At the r2SCAN+U level, NiAsO3 (P-1, #2) shows a computed energy band gap of 2.8 eV.